Calculated properties

RPBE run on Mn at the coincidence-site interface formed by joining Cu(111) to Mo(110), one solute atom per 1.11 nm², matched at 10:8 surface cells, rotated by 5.3°, Mo strained by 0.3% and -1.7% (remark: the same calculation in r2SCAN missed its lab check; an idealized interface, with no sites tried inside the Mo; the conductor would break within itself first) finished: ΔW_sep per solute atom (Rice-Wang), solute on the Mo fracture surface, negative for embrittlement = 0.42 eV
r²SCAN on r²SCAN+rVV10 geometries run on clean (111) surface of platinum, O atom (in OH; bonded to H, and to Pt of the surface; accepting an H bond from O) of reacted H2O2 (split into 2 × OH (on Pt)), coverage 0.94 per nm² (remark: other products may be lower) finished: O Bader charge (ground state) = -1.05 e, Bader atomic charge q(O) in the core-hole final state, hole charge counted = -0.96 e, number of electrons gained by the adsorbate on core-hole formation from Bader analysis, which overestimates the charge transfer = 0.56
r²SCAN run on TiRu (Pm3̄m, #221), vacancy-assisted Zr migration, starting from Zr on Ru's site and a vacancy of Ru, whose lowest pair has Zr moved to Ti's site, rich limits set by the pure elements or spontaneous vacancies, ignoring other compounds (remark: this method missed its lab check; a structure wasn't relaxed in its final electronic state; may not be converged with the cell's size; an upper bound; diffusion in real samples may be far faster) finished: diffusion activation energy at the equilibrium vacancy concentration under Ru-rich conditions = 6.70 eV, diffusion activation energy at the equilibrium vacancy concentration under Ti-rich conditions = 5.00 eV
r²SCAN run on amorphous Ga-Zn oxide (Ga:Zn = 2:1), O atom (bonded to 2 Ga and 1 Zn; 3.46 Å from the defect) at interstitial H (charge -1; as a hydroxyl; nearest metals Ga at 2.2 Å, Ga at 2.2 Å, Zn at 2.4 Å, Ga at 2.9 Å and Ga at 3.1 Å) (remark: not checked against measurements; a learned potential made the glass; metals trap two of the electrons; without the cell's charged background, about 0.2 eV higher per unit of positive charge; with the core hole its sign may differ) finished: initial-state contribution to the O 1s binding energy shift from the average over O atoms in the defect-free film = -0.09 eV, initial-state oxygen 1s core-electron binding energy minus that of the same atom without the defect = -0.06 eV
LAK on r²SCAN geometries run on a-GaZnO (Ga:Zn = 1:1), Zn atom (bonded to 3 O and 1 H; to 3 O without the defect; 1.70 Å from the defect) at an O vacancy with one H 2.8 Å away (charge -1; as H on metal; the missing O was bonded to 2 Ga and 1 Zn; the metals nearest to the vacant site are Ga at 1.5 Å, Zn at 1.9 Å, Ga at 2.1 Å, Zn at 3.3 Å and Ga at 3.4 Å) (remark: such values missed their lab check; a learned potential made the glass; metals trap two of the electrons) finished: ⁶⁷Zn NQCC (C_Q) = -19.3 MHz
r²SCAN+rVV10 run on a shorted capacitor of tetragonal (P42/nmc) ZrO2 (100) between Ni(001) electrodes, 8 cation planes thick, clamped to the polar phase's lattice, pseudocubic indices, fourfold axis in the plane along the polar phase's long axis, fcc Ni strained to fit the film, abrupt single-domain model, at the wider of its two interfaces (remark: not checked against measurements) finished: areal density of contacts between oxygen in the film and nickel in the electrode = 15.0 per nm², d_min(O_film–Ni_electrode) = 1.93 Å, interatomic distance averaged over O(film)···Ni(electrode) contacts = 1.98 Å, areal density of contacts between zirconium in the film and nickel in the electrode = 26.3 per nm², d_min(Zr_film–Ni_electrode) = 2.72 Å, interatomic distance averaged over Zr(film)···Ni(electrode) contacts = 3.15 Å
GGA-PBEsol run on hydroxylated alpha-Al₂O₃ (0001) carrying 15.3 × 10¹⁴ bridging OH/cm², band of the symmetric Si-C stretch of CH3 bonded to Si (one mode per cell) at the reacting site before the step O-SiMe3* + ZnEt2 → O-ZnEt* + SiMe3Et (earlier: SiMe3(NMe2) binds at O-H and loses NMe2 as HNMe2), 1.4 nm² cell (remark: not checked against measurements) finished: infrared intensity per cell for polarization perpendicular to the surface = 4.9 km/mol
r²SCAN run on an extra Ge atom in amorphous SiOCN with 11% H, charge 0, mean over cells' lowest sites (remark: the glass is a bond-switching model) finished: QB(Ge) = 0.86 e, M_tot = 0.0 μ_B